At the HSE06 level, NbMnNiAl (space group F-43m) (on the lattice of NbMnIrAl) (remark: doubtful: the run may have ended in a false, metastable or unconverged electronic or spin state) shows an elastic constant C11 of -250.0 GPa and an elastic constant C12 of -284.6 GPa.

According to PBEsol, face-centered cubic Pt (remark: doubtful) has an elastic constant C11 of 359.8 GPa, a Poisson's ratio (Hill average) of 0.392 and a longitudinal speed of sound in a polycrystal of 4.195 km/s. Experiment gives it a C11 of 347 GPa (fcc), a Poisson's ratio of 0.39 (fcc, 293 K) and a longitudinal speed of sound of 4.15 km/s.

At the PBEsol level, ScMnPb (space group P4/nmm) shows an elastic constant C11 of 127.6 GPa, an elastic constant C12 of 83.48 GPa, an elastic constant C13 of 53.36 GPa, an elastic constant C33 of 131.3 GPa, an elastic constant C44 of 22.94 GPa and a Poisson's ratio (Hill average) of 0.316.

According to PBEsol, Cr2NiGe (space group P4/mmm) (remark: doubtful: the cell is unstable against strain in DFT) has an elastic constant C11 of 241.9 GPa, an elastic constant C12 of 297.4 GPa, an elastic constant C13 of 169.0 GPa, an elastic constant C33 of 354.4 GPa and an elastic constant C44 of 123.0 GPa.